formula	symmetry	functional	result
LaAu3(CN)6·3H2O	P6_3/mcm	r2SCAN shifted to the HSE06 gap + spin-orbit coupling	n(0) 2.06; optical dielectric constant 4.26; real part of the complex refractive index at 589 nm 2.46; optical anisotropy Δn in the long-wavelength limit 0.012; Δn at 589 nm 0.466; direct-transition absorption onset at α = 1 × 10⁴ cm⁻¹ 2.03 eV
NiZrP	P-6m2	r²SCAN	abs. cross section per particle volume (small sphere in water, 400–700 nm) 13 μm²/μm³; abs. cross section per particle volume (small sphere in water, 700–1350 nm) 5.7 μm²/μm³
MgK2H4	I4/mmm	r²SCAN	density-of-states mass of conduction electrons 1.2 m0; CB effective density of states at room temperature 3.3e+19 cm^-3; E_CB2 − E_CB1 1.38 eV; hole effective mass 1.5 m0; m*_DOS,h 4.2 m0; valence-band effective DOS at room temperature 2.1e+20 cm^-3
Sn2Ga3Ni5	Cmcm	r²SCAN	average atomic basin volume of nickel from Bader analysis 12.7 Å^3; average atomic basin volume of gallium from Bader analysis 14.0 Å^3; average atomic basin volume of tin from Bader analysis 17.7 Å^3